We ran HSE06 hybrid DFT on Cu at an interstitial site adjacent to a substitutional Al impurity at the Hf site in baddeleyite-type hafnium oxide (charge +3, spin 1/2, about C1 symmetry, nucleus: Hf with 7 O at 2.01 to 2.31 Å, 2.14 Å from the atom with the most spin) (remark: the isotropic part lacks core polarization) and found that its hafnium-177 hyperfine interaction tensor eigenvalue closest to zero is -18.9 MHz, its intermediate-magnitude principal value of the ¹⁷⁷Hf hyperfine tensor is -20.1 MHz and its principal component of A(¹⁷⁷Hf) with the largest absolute value is -21.8 MHz.